Formula & Space group & Functional & Remark & Result & experiment \\
\hline
Y2S2Te & P-3m1 & PET-OMat-S (machine-learned potential) & - & VRH shear modulus G 21.75 GPa; VRH-averaged elastic modulus E 58.10 GPa; single-crystal elastic constant C11 84.95 GPa; single-crystal elastic constant C12 51.91 GPa; single-crystal elastic constant C13 43.19 GPa; single-crystal elastic constant C33 84.32 GPa & - \\
Rb$_4$BeAsP & P1, no. 1 & PET-MAD-S 1.6 (machine-learned potential) & - & VRH shear modulus G 6.24 GPa; VRH-averaged elastic modulus E 16.63 GPa; maximum zone-centre phonon frequency ω$_{max}$ of the modelled cell 838.2 cm^-1; ΔE relative to the R3m configuration -0.057 meV/atom; Voigt-Reuss-Hill Poisson ratio ν$_{VRH}$ 0.332; longitudinal wave velocity of the polycrystalline aggregate 2.912 km s⁻¹ & - \\
ordered TaW$_{0.25}$Mo$_{0.75}$ & C2/m, no. 12 & EAM (force field) & - & VRH shear modulus G 91.04 GPa; VRH-averaged elastic modulus E 240.4 GPa; maximum zone-centre phonon frequency ω$_{max}$ of the modelled cell 236.1 cm^-1; ΔE relative to the Pmmm configuration -0.149 meV/atom; Voigt-Reuss-Hill Poisson ratio ν$_{VRH}$ 0.320; longitudinal wave velocity of the polycrystalline aggregate 4.819 km s⁻¹ & - \\
Ca2NiGa3Al4 & P-4m2 & PET-OMat-S (machine-learned potential) & doubtful: the cell is unstable against strain in DFT & VRH shear modulus G 12.87 GPa; VRH-averaged elastic modulus E 36.11 GPa; single-crystal elastic constant C11 95.47 GPa; single-crystal elastic constant C12 36.04 GPa; single-crystal elastic constant C13 44.38 GPa; single-crystal elastic constant C33 124.1 GPa & - \\
Hg5MgS3Se3 & P3m1 & PET-OMat-S (machine-learned potential) & - & VRH shear modulus G 15.03 GPa; VRH-averaged elastic modulus E 40.54 GPa; single-crystal elastic constant C11 65.08 GPa; single-crystal elastic constant C12 36.64 GPa; single-crystal elastic constant C13 31.07 GPa; single-crystal elastic constant C33 75.04 GPa & - \\
V$_2$FeIr$_9$ & P4/mmm, no. 123 & SevenNet-0 (machine-learned potential) & not the ground state & VRH shear modulus G 91.49 GPa; VRH-averaged elastic modulus E 249.6 GPa; single-crystal elastic constant C11 394.3 GPa; single-crystal elastic constant C12 264.8 GPa; single-crystal elastic constant C13 264.2 GPa; single-crystal elastic constant C33 383.6 GPa & - \\
ordered Hf$_{0.5}$Zr$_{0.5}$Pd$_3$ & P4/mmm, no. 123 & PET-OMat-S (machine-learned potential) & - & VRH shear modulus G 75.57 GPa; VRH-averaged elastic modulus E 197.4 GPa; single-crystal elastic constant C11 243.2 GPa; single-crystal elastic constant C12 133.0 GPa; single-crystal elastic constant C13 133.0 GPa; single-crystal elastic constant C33 242.6 GPa & - \\
In$_6$P$_3$NSb$_2$ & P3m1, no. 156 & PET-MAD-S 1.6 (machine-learned potential) & - & VRH shear modulus G 23.44 GPa; VRH-averaged elastic modulus E 62.11 GPa; single-crystal elastic constant C11 88.09 GPa; single-crystal elastic constant C12 43.65 GPa; single-crystal elastic constant C13 38.18 GPa; single-crystal elastic constant C33 118.3 GPa & - \\
FePt$_3$Pd$_8$ & P2/m, no. 10 & EAM (force field) & - & VRH shear modulus G 63.15 GPa; VRH-averaged elastic modulus E 174.1 GPa; Voigt-Reuss-Hill Poisson ratio ν$_{VRH}$ 0.379; longitudinal wave velocity of the polycrystalline aggregate 4.739 km s⁻¹; S-wave velocity of the polycrystalline material 2.095 km s⁻¹; elastic-constant Debye temperature T$_D$ 289.7 K & - \\
C12H18Cd2Cl4N6Te2 & P-1 & r2SCAN+D3(BJ) & - & VRH shear modulus G 4.91 GPa; VRH-averaged elastic modulus E 13.00 GPa; Voigt-Reuss-Hill Poisson ratio ν$_{VRH}$ 0.323 & - \\
PbSn2ZnSe4 & P2/m & PET-OMat-S (machine-learned potential) & - & VRH shear modulus G 17.90 GPa; VRH-averaged elastic modulus E 47.95 GPa; Voigt-Reuss-Hill Poisson ratio ν$_{VRH}$ 0.340; longitudinal wave velocity of the polycrystalline aggregate 3.367 km s⁻¹; S-wave velocity of the polycrystalline material 1.659 km s⁻¹; elastic-constant Debye temperature T$_D$ 186.3 K & - \\
MgPd5Al2 & I4/mmm & EAM (force field) & doubtful: it relaxed to a cell whose proportions differ from the given one's by over 8% & VRH shear modulus G 37.47 GPa; VRH-averaged elastic modulus E 103.2 GPa; single-crystal elastic constant C11 170.3 GPa; single-crystal elastic constant C12 128.4 GPa; single-crystal elastic constant C13 124.3 GPa; single-crystal elastic constant C33 166.1 GPa & - \\
Pd$_2$AuNiSn$_4$ & P-3m1, no. 164 & MACE-MPA-0 (machine-learned potential) & - & VRH shear modulus G 27.82 GPa; VRH-averaged elastic modulus E 75.41 GPa; single-crystal elastic constant C11 112.3 GPa; single-crystal elastic constant C12 80.99 GPa; single-crystal elastic constant C13 61.89 GPa; single-crystal elastic constant C33 150.5 GPa & - \\
Ti$_5$W$_3$C$_2$N$_2$ & C2, no. 5 & PET-OMat-S (machine-learned potential) & - & VRH shear modulus G 73.30 GPa; VRH-averaged elastic modulus E 195.7 GPa; Voigt-Reuss-Hill Poisson ratio ν$_{VRH}$ 0.335; longitudinal wave velocity of the polycrystalline aggregate 5.672 km s⁻¹; S-wave velocity of the polycrystalline material 2.826 km s⁻¹; elastic-constant Debye temperature T$_D$ 404.6 K & - \\
Ca$_2$LuNi$_7$P$_3$ & I-4m2, no. 119 & MACE-MPA-0 (machine-learned potential) & - & VRH shear modulus G 46.97 GPa; VRH-averaged elastic modulus E 124.1 GPa; single-crystal elastic constant C11 182.9 GPa; single-crystal elastic constant C12 73.64 GPa; single-crystal elastic constant C13 89.39 GPa; single-crystal elastic constant C33 166.8 GPa & - \\
Sc5NbRu8In2 & P2/m & MACE-MPA-0 (machine-learned potential) & - & VRH shear modulus G 74.19 GPa; VRH-averaged elastic modulus E 191.5 GPa; Voigt-Reuss-Hill Poisson ratio ν$_{VRH}$ 0.291; longitudinal wave velocity of the polycrystalline aggregate 5.445 km s⁻¹; S-wave velocity of the polycrystalline material 2.957 km s⁻¹; elastic-constant Debye temperature T$_D$ 385.2 K & - \\
Nb$_3$V & Cmcm, no. 63 & SevenNet-0 (machine-learned potential) & - & VRH shear modulus G 21.74 GPa; VRH-averaged elastic modulus E 62.59 GPa; Voigt-Reuss-Hill Poisson ratio ν$_{VRH}$ 0.439; longitudinal wave velocity of the polycrystalline aggregate 5.039 km s⁻¹; S-wave velocity of the polycrystalline material 1.657 km s⁻¹; elastic-constant Debye temperature T$_D$ 217.2 K & Nb0.75V0.25 (alloy, Im-3m): Debye temperature 278 K (calorimetric) \\
Ag$_6$CdIn & P4/mmm, no. 123 & PET-OMat-S (machine-learned potential) & - & VRH shear modulus G 19.46 GPa; VRH-averaged elastic modulus E 54.12 GPa; single-crystal elastic constant C11 91.51 GPa; single-crystal elastic constant C12 76.91 GPa; single-crystal elastic constant C13 77.64 GPa; single-crystal elastic constant C33 91.78 GPa & - \\
Na$_2$N$_2$F & C2/m, no. 12 & PET-MAD-S 1.6 (machine-learned potential) & - & VRH shear modulus G 26.35 GPa; VRH-averaged elastic modulus E 65.33 GPa; Voigt-Reuss-Hill Poisson ratio ν$_{VRH}$ 0.240; longitudinal wave velocity of the polycrystalline aggregate 5.573 km s⁻¹; S-wave velocity of the polycrystalline material 3.261 km s⁻¹; elastic-constant Debye temperature T$_D$ 464.3 K & - \\
Sr$_3$SnSe & Pm-3m, no. 221 & LDA & - & VRH shear modulus G 21.55 GPa; VRH-averaged elastic modulus E 54.13 GPa; single-crystal elastic constant C11 97.20 GPa; single-crystal elastic constant C12 6.81 GPa; single-crystal elastic constant C44 12.47 GPa; Voigt-Reuss-Hill Poisson ratio ν$_{VRH}$ 0.256 & - \\
SiI3 & R-3 & PET-OMat-S+D3(BJ) (machine-learned potential) & - & VRH shear modulus G 5.15 GPa; VRH-averaged elastic modulus E 12.66 GPa; single-crystal elastic constant C11 19.93 GPa; single-crystal elastic constant C12 4.59 GPa; single-crystal elastic constant C13 0.23 GPa; single-crystal elastic constant C33 20.61 GPa & - \\
Co$_7$SnAl$_4$ & P-3m1, no. 164 & SevenNet-l3i5 (machine-learned potential) & - & VRH shear modulus G 38.76 GPa; VRH-averaged elastic modulus E 107.8 GPa; single-crystal elastic constant C11 277.6 GPa; single-crystal elastic constant C12 133.9 GPa; single-crystal elastic constant C13 113.7 GPa; single-crystal elastic constant C33 216.3 GPa & - \\
La$_4$Ni$_3$PtO$_{10}$ & P-1, no. 2 & PET-OMat-S (machine-learned potential) & - & VRH shear modulus G 41.72 GPa; VRH-averaged elastic modulus E 112.7 GPa; Voigt-Reuss-Hill Poisson ratio ν$_{VRH}$ 0.350; longitudinal wave velocity of the polycrystalline aggregate 4.938 km s⁻¹; S-wave velocity of the polycrystalline material 2.371 km s⁻¹; elastic-constant Debye temperature T$_D$ 333.2 K & - \\
Mn$_5$Al$_6$ & Immm, no. 71 & PET-OMat-S (machine-learned potential) & - & VRH shear modulus G 51.47 GPa; VRH-averaged elastic modulus E 133.2 GPa; Voigt-Reuss-Hill Poisson ratio ν$_{VRH}$ 0.294; longitudinal wave velocity of the polycrystalline aggregate 6.078 km s⁻¹; S-wave velocity of the polycrystalline material 3.284 km s⁻¹; elastic-constant Debye temperature T$_D$ 454.9 K & - \\